First-principles data

## Mn$_3$Ta$_3$C in I4$_1$md
r2SCAN meta-GGA results
enthalpy of formation: -0.32 eV atom⁻¹

## BKO$_{8}$S$_{2}$ in P1
r2SCAN meta-GGA results
density ρ: 2.64 g/cm³
atomization energy per atom: 4.69 eV atom⁻¹